First-principles data

barium calcium sulfide (Ba4CaS5) [I4/mmm, tetragonal] was studied in DFT-r2SCAN, where its lowest zone-center optical phonon frequency (negative if imaginary) equals 15.45 1/cm, its mean clamped-ion dielectric constant equals 4.425, its direction-averaged n(0) equals 2.104 and its birefringence Δn (n_e − n_o) equals 0.003.

Within DFT-HSE06, LaGaSe2 [P21] (at 1 GPa) is found to have a lowest zone-center optical phonon frequency (negative if imaginary) of 47.62 1/cm.

Nb4V3Mo2 intermetallic [P-3m1, trigonal] was studied in DFT-PBEsol, where its lowest zone-center optical phonon frequency (negative if imaginary) equals 110.9 1/cm.

Within DFT-r2SCAN, Rb2KTlI4 [P2/m] (-1.2% uniaxial strain along [100]) is found to have a lowest zone-center optical phonon frequency (negative if imaginary) of 22.84 1/cm, a mean clamped-ion dielectric constant of 3.134 and a direction-averaged n(0) of 1.770.

AlGa3N2As2 [R3m, rhombohedral] (constrained to the Ga3AlN2P2 lattice) was studied in PET-OMat-S (machine-learned potential), where its lowest zone-center optical phonon frequency (negative if imaginary) equals 46.89 1/cm.

MgZr2Rh [P4mm] (at 3 GPa) was studied in DFT-HSE06, where its lowest zone-center optical phonon frequency (negative if imaginary) equals 133.0 1/cm.

zirconium vanadium boride (Zr2VB4) [Immm, orthorhombic] ((001) plane strained biaxially by -2.4%) was studied in DFT-r2SCAN, where its lowest zone-center optical phonon frequency (negative if imaginary) equals 176.2 1/cm.

Within PET-OMAD-S (machine-learned potential), In5N2PAs2 [R3m, rhombohedral] is found to have a lowest zone-center optical phonon frequency (negative if imaginary) of 23.18 1/cm.